{"compound": "gaseous CHBrI2", "system": "name: bromodiiodomethane", "method": "binary-encounter-Bethe (BEB) theory on Hartree-Fock orbitals with an ωB97M-V threshold", "remark": "not checked against measurements", "Maxwell-averaged electron ionisation rate coefficient ⟨σv⟩ at Te = 2 eV [m³/s]": 7.2e-16, "Maxwell-averaged electron ionisation rate coefficient ⟨σv⟩ at Te = 3 eV [m³/s]": 5.4e-15, "Maxwell-averaged electron ionisation rate coefficient ⟨σv⟩ at Te = 5 eV [m³/s]": 3.1e-14, "Maxwell-averaged electron ionisation rate coefficient ⟨σv⟩ at Te = 10 eV [m³/s]": 1.4e-13}
{"compound": "Ru(10-10) with one Ru atom 3.0 Å below the surface replaced by S", "method": "rev-vdW-DF2", "remark": "this method missed its lab check on pure metals", "substitutional formation energy E_f (μ_S from gaseous H2S minus H2, μ_Ru from bulk solid Ru) [eV]": 1.85, "E_seg (vs. equivalent site 4.6 Å deep, negative when this site is preferred) [eV]": -0.01}
{"compound": "vacant O site in amorphous InGaZnO4", "system": "mean over samples", "method": "HSE06 (relaxed in HSE06)", "remark": "a learned potential made the glass; not checked against measurements; the RPA puts such levels lower in energy", "energy of the conduction band minimum relative to the (+2/0) transition level, between each charge state's most favourable site [eV]": -0.17}
{"compound": "gas-phase dissociation Si(OMe) → Si + OCH3", "method": "PBE0-D3(BJ)//ωB97X-D3(BJ)", "remark": "not checked against measurements", "ΔE_diss(0 K) [eV]": 4.38}
{"compound": "low quartz (silicon(IV) oxide)", "system": "carbon-hydrogen pair (C_O–H_i), charge -1, C1 symmetry, atom: the defect's H, with 1 C as neighbours", "method": "DFT-r2SCAN", "single-atom spring constant k_max along the stiffest direction with all other atoms clamped [eV/Å²]": 35.0, "self-force constant along the middle principal axis with the rest of the lattice frozen [eV/Å²]": 3.15, "self-force constant along the softest principal axis with the rest of the lattice frozen [eV/Å²]": 0.64, "EZP(H) − EZP(D) in the harmonic approximation [meV]": 77}
{"compound": "the CsCl-type RuSi(110) / 3.3 O atoms per nm² / CsCl-type RuSi(110) junction", "system": "listed from the bottom up, close-packed rows parallel", "method": "RPBE", "remark": "the same calculation in r2SCAN missed its lab check; an idealized interface; the parted faces rebuild; a lower structure may exist", "minimum work of separation [J/m2]": 2.58}
{"compound": "gas-phase dissociative electron attachment e⁻ + InEt3 → InEt2⁻ + C2H5", "method": "r²SCAN-D4//ωB97X-D3(BJ)", "remark": "not checked against measurements", "thermodynamic threshold energy at 0 K [eV]": 0.92}
{"compound": "amorphous In-Ga-Zn oxide (In:Ga:Zn = 4:2:3)", "system": "Zn atom (bonded to 5 O; 2.31 Å from the defect) at interstitial H (charge -1; as a hydroxyl; nearest metals Zn at 2.3 Å, Zn at 2.3 Å, Zn at 2.5 Å, In at 2.7 Å and In at 3.1 Å)", "method": "DFT-r2SCAN", "remark": "not checked against measurements; a learned potential made the glass; it may ionize in a larger cell; metals trap two of the electrons, and in HSE06 such forms are almost never as stable as charge +1; without the cell's charged background, about 0.2 eV higher per unit of positive charge; with the core hole its sign may differ", "initial-state ΔBE(Zn 1s) vs. the Zn mean in the defect-free film [eV]": -0.29, "change in the atom's initial-state Zn 1s binding energy on introducing the defect [eV]": 0.24}